DFT results

SevenNet-l3i5+D3(BJ) (machine-learned potential) run on AlGaPSb [R3m, #160], S_P center, 1 of 7 replaced finished: energy of substitution = -0.3 eV